r²SCAN run on ScRh3C in Pm-3m finished: calculated bandgap = 0.00 eV
r²SCAN run on Y3NiC4 in Immm finished: calculated bandgap = 0.00 eV
HSE06 run on Ga2Al(AsO4)3 in C2 finished: calculated bandgap = 5.96 eV
HSE06 run on Li3Sn2Cl7 in P1 finished: calculated bandgap = 4.27 eV
r²SCAN run on LiClF2 in C2 finished: calculated bandgap = 3.38 eV
r²SCAN+rVV10 run on Zr2CTe2 in P-3m1 finished: calculated bandgap = 0.00 eV
HSE06 run on AgHgGaSe3 in Cc finished: calculated bandgap = 0.97 eV
GGA-PBEsol run on SrZnSi in P-6m2 finished: calculated bandgap = 0.00 eV